Within HISS, aluminum substituting for indium together with added hydrogen near the amorphous Al<sub>2</sub>O<sub>3</sub>/amorphous In<sub>3</sub>GaZn<sub>2</sub>O<sub>8</sub> interface (0.1 Å into the amorphous Al2O3 from interface 1) (remark: one site in one model; includes a wider rearrangement of the stack; not checked against measurements) is found to have a passivation energy with respect to molecular H<sub>2</sub> for E<sub>F</sub> at midgap of amorphous In<sub>3</sub>GaZn<sub>2</sub>O<sub>8</sub> (exothermic < 0) of -2.37 eV.
Within HISS, O vacancy with added H near the amorphous Al<sub>2</sub>O<sub>3</sub>/amorphous InGaZnO<sub>4</sub> interface (6.4 Å into the amorphous InGaZnO4 from interface 1) (remark: one site in one model; the defect moves or rebonds away from this site; a lower structure may be missing; the passivant doesn't stay bonded at the defect; includes a wider rearrangement of the stack; not checked against measurements) is found to have a passivation energy with respect to molecular H<sub>2</sub> for E<sub>F</sub> at midgap of amorphous InGaZnO<sub>4</sub> (exothermic < 0) of -2.34 eV.